Cr3Si-type Nb3Rh by r2SCAN-L (remark: doubtful: it includes the strain energy of another functional's geometry) → ΔEf -0.27 eV atom⁻¹